Li2BeSiTe4 in P1; BEEF-vdW (remark: doubtful: it includes the strain energy of another functional's geometry); ΔEf: -0.40 eV/atom